## NbVN2 (P-6m2)
PET-OMAD-S (machine-learned potential) results
shear modulus (Hill average): 210.2 GPa
Young's modulus (Hill average): 512.7 GPa
elastic constant C11: 554.0 GPa
elastic constant C12: 158.7 GPa
elastic constant C13: 150.3 GPa
elastic constant C33: 734.9 GPa

## Al3 W2 (I4/mmm)
PET-OMAD-S (machine-learned potential) results
shear modulus (Hill average): 40.14 GPa
Young's modulus (Hill average): 111.0 GPa
elastic constant C11: 176.4 GPa
elastic constant C12: 175.8 GPa
elastic constant C13: 110.4 GPa
elastic constant C33: 276.3 GPa

## C2 Si1 Ta1 (P4̄m2)
PET-OMAD-S (machine-learned potential) results
shear modulus (Hill average): 70.44 GPa
Young's modulus (Hill average): 189.5 GPa
elastic constant C11: 342.5 GPa
elastic constant C12: 104.7 GPa
elastic constant C13: 156.6 GPa
elastic constant C33: 315.2 GPa

## half-Heusler TaRuSb
GGA-PBEsol results
shear modulus (Hill average): 75.87 GPa
Young's modulus (Hill average): 201.5 GPa
elastic constant C11: 293.9 GPa
elastic constant C12: 145.3 GPa
elastic constant C44: 76.93 GPa
Poisson's ratio (Hill average): 0.328